{"compound": "Al2Ru4Sc5Lu", "space_group": "No. 139", "method": "DFT-r2SCAN", "electronic DOS in a window of about ±0.4 eV centered on the Fermi energy [states/eV per atom]": 0.461, "E_mix (ref. Sc3Ru2Al and Lu3Ru2Al, both P4/mmm) [meV/atom]": -1.747}
{"compound": "Sn8Ge7Si", "space_group": "P1", "system": "P substituting for Ge (site 6 of 7), 1 in 14", "method": "HISS", "electronic DOS in a window of about ±0.4 eV centered on the Fermi energy [states/eV per atom]": 0.095}